Computed values

amorphous SiO₂ with 4.1 OH/nm², reaction [CHO2]* + Ru(tmm)(CO)3 → [CHO2]Ru(tmm)(CO)2* + CO (Ru(tmm)(CO)3 = tricarbonyl(trimethylenemethane)ruthenium) at a full inhibitor layer of HCOOH (bound by HCOOH + OH* → CHO2* + H2O; 4.1 per nm²), in-plane cell area 1.45 nm², pressure of the gas 10 Pa by transition-state theory on optB88-vdW//r²SCAN+rVV10 (remark: not checked against measurements; an unconfirmed saddle; one patch of a glass that a learned potential made; the slab has a lower form; with estimated vibrations) -> log10 of the surface reaction rate constant relative to the adsorbed state, k in s⁻¹, T = 250 °C -5.9
amorphous In-Ga oxide (In:Ga = 3:1), O atom (bonded to 1 In and 2 Ga at 1.79 to 2.11 Å), defect-free, quenched sample 3 by HSE06 on r²SCAN geometries (remark: such values missed their lab check; a learned potential made the glass) -> electric quadrupole coupling constant C_Q of the O-17 nucleus 5.28 MHz